* TaMoTe4 [Pmn21]: r2SCAN bulk modulus B 37 GPa